First-principles data

compound & space group & case & functional & remark & result \\
\hline
O$_{3}$ on GaAs(100)-(2×2) capped by As-S mixed dimers & - & coverage 0.78 per nm², intact & rev-vdW-DF2//r²SCAN+rVV10 & not checked against measurements; at best metastable, as a reacted form is lower in r2SCAN+rVV10 & adsorption energy (negative if bound) -1.32 eV \\
the reaction CH3N* → CH2N* + H* on Co/Si-terminated CoSi2(110) & - & - & r²SCAN+rVV10//rev-vdW-DF2 & the same calculation in rev-vdW-DF2 missed its lab check & forward barrier E$_{a}$,fwd, referenced to the adsorbed reactant 1.28 eV \\
a-InGaO (In:Ga = 3:1) & - & O atom (bonded to 2 In and 2 Ga at 1.88 to 2.38 Å), defect-free, quenched sample 5 & r2SCAN meta-GGA & such values missed their lab check; a learned potential made the glass & ¹⁷O quadrupole coupling constant (C_Q) 2.88 MHz; EFG tensor asymmetry 0.67 \\
diamond(100)-(2×1) with each dimer atom capped by one H & - & etch step (*C)2(*CH)CH + HF(g) + HF(g) → (*C)2(*CH)CF + HF(g) + H2(g) (HF replacing H, with a second HF as the proton's relay), 1.01 nm² cell & rev-vdW-DF2//r²SCAN+rVV10 & not checked against measurements & energy change on co-adsorbing the two unreacted molecules (negative means bound) -0.46 eV; E(separated products) − E(separated reactants) 0.62 eV; ΔE$_{rxn}$ from isolated reactants to adsorbed products (before desorption) 0.23 eV; total desorption energy of the two gaseous products 0.39 eV \\
bixbyite In2O3 & Ia-3 & Zr on In's site next to interstitial F, charge 0, on the In site with 6 O at 2.13 to 2.23 Å & r2SCAN meta-GGA & - & Bader charge of one O atom 5.8 Å from the defect center -1.29 e \\
product adduct in the gas-phase ligand-exchange reaction of MoCl$_{4}$ with Al(C$_{2}$H$_{5}$)$_{3}$ to give Mo(C$_{2}$H$_{5}$)Cl$_{3}$ and Al(C$_{2}$H$_{5}$)$_{2}$Cl & - & triplet & r²SCAN-D4//ωB97X-D3(BJ) & not checked against measurements & ΔH(298 K) relative to separated reactants -171.6 kJ mol⁻¹ \\
Ti2CN & I41/amd & Fe migration by the vacancy mechanism, an ordered alloy, on Ti's site, paired with a vacancy of Ti & PBEsol on r²SCAN geometries & the same calculation in r2SCAN missed its lab check & diffusion activation energy at constant vacancy concentration 3.51 eV \\
a-InGaO (In:Ga = 2:1) & - & O atom (bonded to 1 In and 2 Ga; 2.79 Å from the defect) at interstitial H (charge -1; as H on metal; nearest metals In at 1.8 Å, In at 2.0 Å, Ga at 2.4 Å, Ga at 3.3 Å and Ga at 3.6 Å) & r2SCAN meta-GGA & such values missed their lab check; a learned potential made the glass; usually not the lowest form at this charge; the sign means little, as η is near 1 & ¹⁷O quadrupole coupling constant (C_Q) -3.63 MHz; EFG tensor asymmetry 0.93 \\
Mo(CO)6 adsorbed on hydroxylated m-HfO2(001), 7.6 bridging OH nm⁻² & - & molecular adsorption, coverage 0.95 nm⁻² & r²SCAN+rVV10 & - & sum of the net atomic Bader charges over the adsorbate -0.03 e; shift in the local vacuum level above the surface upon adsorption -0.16 eV \\
one F solute atom at a substitutional site 1.7 Å under the FM Ni(100) surface & - & - & r²SCAN+rVV10 on rescaled rev-vdW-DF2 geometries & the same calculation in rev-vdW-DF2 missed its lab check on pure metals; metastable, as the impurity lies over 1 eV lower away from the site & substitutional defect formation energy E$_{f}$ (F source: gaseous HF − ½ H$_{2}$, Ni sink: ferromagnetic solid Ni) 2.86 eV; segregation energy E$_{seg}$ with respect to the same type of site at a depth of 5.2 Å (negative if this site is favoured) -0.10 eV \\
amorphous In-Ga oxide (In:Ga = 1:5) & - & Ga atom (bonded to 4 O; 3.70 Å from the defect) at an O vacancy holding two H (charge 0; as two H on metals; the missing O was bonded to 1 In and 2 Ga; nearest metals Ga at 1.6 Å, Ga at 2.1 Å, In at 2.4 Å, Ga at 3.2 Å and Ga at 3.6 Å) & HSE06 on r²SCAN geometries & such values missed their lab check; a learned potential made the glass & ⁷¹Ga quadrupole coupling constant (C_Q) 9.3 MHz \\
a-GaZnO (Ga:Zn = 5:1) & - & Ga atom (bonded to 5 O; to 6 O without the defect; 2.39 Å from the defect) at interstitial H (charge -1; as a hydroxyl; nearest metals Zn at 2.3 Å, Ga at 2.3 Å, Ga at 2.4 Å, Ga at 2.7 Å and Ga at 3.0 Å) & r2SCAN meta-GGA & such values missed their lab check; a learned potential made the glass; metals trap two of the electrons; includes a lasting rearrangement of the glass & ⁷¹Ga quadrupole coupling constant (C_Q) -16.6 MHz; EFG tensor asymmetry 0.39 \\
SiF3 adsorbed on Si-terminated ZrSi2(021) (axes c < a < b) & - & - & rev-vdW-DF2 & - & Bader net charge Q$_{ads}$ -0.53 e; ΔΦ (after minus before adsorption) at one adsorbate per 0.92 nm² 0.25 eV; highest harmonic vibrational frequency of the adsorbate 908 cm⁻¹ \\
monoclinic gallium sesquioxide & - & point defect Ti$_\text{Ga}$, charge 0, spin 1/2, on the Ga site with 6 O at a mean 2.00 Å, about Cs symmetry, nucleus: O with 3 Ga at 1.86 to 2.05 Å and 1 Ti at 2.14 Å, 2.14 Å from the atom with the most spin, mean of 2 alike & HSE06 hybrid DFT & - & isotropic hyperfine parameter a for ¹⁷O 1.82 MHz; ¹⁷O dipolar hyperfine coupling T (A∥ = a$_{iso}$ + 2T) -1.17 MHz; oxygen-17 quadrupole coupling constant (QCC) -2.89 MHz; asymmetry parameter of the electric-field-gradient (EFG) tensor 0.82; integrated spin magnetization in the atom's Voronoi volume 0.016 electrons; net p-electron spin within the atom's projector augmented-wave sphere -0.001 electrons \\
α-cristobalite SiO2(101) with 4.9 single silanols per nm² & - & C atom (in a molecule with no bond to the surface; bonded to H, 2 C and Mo; one of 12 alike) of intact adsorbed Mo(C6H6)2, coverage 0.61 per nm² & r²SCAN on r²SCAN+rVV10 geometries & - & C Bader charge (ground state) -0.11 e; q$_{Bader}$(C) with the core hole (hole charge included) -1.25 e; ΔN$_{Bader}$ of the adsorbate (core-hole state minus ground state, overestimates charge transfer) 0.05; initial-state ΔBE(C 1s) range across like atoms (max − min) 0.14 eV \\
amorphous 3:1:1 indium-gallium-zinc oxide & - & O atom (neighbours Ga at 1.90 Å (which has 5 O), In at 2.17 Å (6 O), In at 2.23 Å (4 O), In at 2.41 Å (5 O); 2.73 Å from the defect) at interstitial H (charge -1; as H on metal; nearest metals Zn at 1.7 Å, In at 1.8 Å, Zn at 2.8 Å, Ga at 3.1 Å and In at 3.2 Å) & r2SCAN meta-GGA & not checked against measurements; a learned potential made the glass; usually not the lowest form at this charge; without the cell's charged background, about 0.2 eV higher per unit of positive charge; with the core hole its sign may differ & initial-state oxygen 1s core-electron binding energy minus its mean value in the film without defects -0.04 eV; defect-induced initial-state shift in the O 1s binding energy of the same atom -0.57 eV \\
H$_{2}$ adsorbed on Si-terminated PtSi(011) (axes b < a < c) with 6.3 Cl per nm² adsorbed beforehand & - & 1.58 nm² cell & rev-vdW-DF2 & - & Bader net charge Q$_{ads}$ 0.00 e; adsorption-induced work function change 0.00 eV; highest harmonic vibrational frequency of the adsorbate 4288 cm⁻¹ \\
Al$_{3}$Ni$_{2}$ & P$\bar{3}$m1 & vacancy-assisted W migration, on Ni's site, paired with a vacancy of Ni & RPBE on r²SCAN geometries & not checked against measurements & impurity–vacancy binding energy (positive if attractive) 0.74 eV \\
wurtzite GaN & P63mc & Mn on Ga's site next to a vacancy of Ga, in its lowest form at each charge & DD-r²SCAN & the spin is unsure; not checked against measurements & relaxation volume in charge state +1 with the Fermi level at the valence band maximum 1.4 Å3; defect relaxation volume in charge state +1 at E$_{F}$ = E$_{CBM}$ 7.4 Å3; dE_f/dε_∥ ((001) biaxial strain, tension positive, charge state +1, E$_{F}$ = E$_{VBM}$) -74 meV/%; dE_f/dε for uniaxial stress ∥ [100] (ε > 0 in tension, q = +1, E$_{F}$ = E$_{VBM}$, min. over orientations) -45 meV/%; strain coefficient of the formation energy (tension positive) for uniaxial loading along [100] with free lateral relaxation, most positive over orientations, charge +1, Fermi level at E$_{V}$ -1 meV/% \\
hexagonal lanthanum sesquioxide & - & point defect Ti$_\text{La}$, charge -1, atom: O with 3 La at 2.26 to 2.36 Å, 3.3 Å from the defect & r2SCAN meta-GGA & the ground state's spin is unsure & net Bader charge on O in the ground state -1.34 e; Bader charge difference Δq of O (defective minus pristine crystal) 0.02 e \\
gaseous CHFClBr & - & name: bromochlorofluoromethane & binary-encounter-Bethe (BEB) theory on Hartree-Fock orbitals with an ωB97M-V threshold & this method missed its lab check & peak total electron-impact ionisation cross-section 9.44 Å² \\
the reaction Rh(EtCp)(chd)* → Rh(cyclo[CH2CHCHCHCHCH])(EtCp)* + H* on Rh(211) precovered with 7.9 O per nm² & - & 1.78 nm² cell, chd: 1,3-cyclohexadiene & optB88-vdW//rev-vdW-DF2 & the same calculation in rev-vdW-DF2 missed its lab check on clean surfaces' barriers; the layer rearranges into a higher form than its reference, and a lower one may exist; an adsorbate's ring lies on the surface, and has nearly left its metal & forward barrier E$_{a}$,fwd, referenced to the adsorbed reactant 1.24 eV \\
β-trisilicon tetranitride & - & V$_\text{N}$-Ge$_\text{Si}$ associate, charge +3, on the N site with 3 Si at 1.73 Å, atom: Ge with 3 N at 1.75 to 1.76 Å, part of the defect & r²SCAN ΔSCF & such values missed their lab check & Ge 2p XPS chemical shift vs. Ge on the Si site (q = 0) 2.25 eV; initial-state term of ΔE$_{B}$(Ge 2p) (reference: Ge on the Si site, defect charge 0) 2.42 eV; final-state contribution to the Ge 2p core-level shift relative to Ge on the Si site in charge state 0 -0.17 eV \\
Si$_{2}$H$_{6}$ adsorbed on the Si-terminated Mo$_{3}$Si(110) surface precovered with 8.9 Si atoms/nm² & - & 1.35 nm² cell & rev-vdW-DF2 & - & longest Si–H bond in the adsorbed species 1.50 angstrom; Si–Si bond length in the adsorbate 2.35 angstrom \\